Calculated properties

Formula & Case & Theory & r(Cl-C) at the TS, bond broken [Å] & Lower bound on the magnitude of the transition-state imaginary frequency [cm^-1] \\
\hline
clean NiAl(110) & etch step CH3Cl(g) → CH3 (on 1 Al) + Cl (on 1 Al and 2 Ni) (CH3Cl breaking its C-Cl bond), surface area of 0.92 nm² per cell & r2SCAN+rVV10 & 2.32 & 346 \\